DFT results

## copper indium diselenide (110) [I-42d]/barium titanate (100) [P4mm] interface, lattice match 2
r2SCAN+rVV10 results
ideal work of separation: 0.675 J m⁻²
shortest interatomic distance across the interface: 2.16 Å
interface dipole: 0.667 eV